crystal, case, method, remark, result
N vacancy close to the Si3N4/Al0.25Ga0.75N interface for the two polar orientations of Al0.25Ga0.75N, "1.2 Å into the amorphous Si3N4 from interface 1, the metal face, (0001), of Al0.25Ga0.75N against Si3N4, at a site bonded to 1 Ga + 2 Si", HSE06, one site in one model; a metastable level; this method missed its lab check, "Fermi level position above the Al0.25Ga0.75N VBM where the stable charge state changes between +3 and +2 1.35 eV; depth of the (+3/+2) level below the Al0.25Ga0.75N conduction band minimum 2.37 eV; ε(+3/+2) − E_VBM, a-Si3N4 0.66 eV; energy from the +3/+2 transition level up to the amorphous Si3N4 CBM 3.78 eV"
oxygen vacancy (V_O) in the vicinity of the Al2O3/Al0.25Ga0.75N(0001) interface, "2.7 Å into the amorphous Al2O3 from interface 1, the Ga face, (0001), of Al0.25Ga0.75N against Al2O3, at a site bonded to 4 Al", HSE06, one site in one model; one charge is only metastable; not converged with the cell's size; a lower structure may be missing; this method missed its lab check, "Fermi level position above the Al0.25Ga0.75N VBM where the stable charge state changes between +2 and +1 4.23 eV; depth of the (+2/+1) level below the Al0.25Ga0.75N conduction band minimum -0.52 eV; ε(+2/+1) − E_VBM, a-Al2O3 4.67 eV; energy from the +2/+1 transition level up to the amorphous Al2O3 CBM 0.77 eV"
Ga dangling bond (backed by three N) with added H near the interface of SiO2 on the polar faces of Al0.25Ga0.75N, "0.5 Å into the Al0.25Ga0.75N from interface 1, the metal face, (0001), of Al0.25Ga0.75N against SiO2", TASK, one site in one model; one charge is only metastable; a lower structure may be missing; a nearby site is lower; a lower state of another sort isn't counted; the same calculation in HSE06 missed its lab check, Fermi level position above the Al0.25Ga0.75N VBM where the stable charge state changes between +1 and 0 -0.10 eV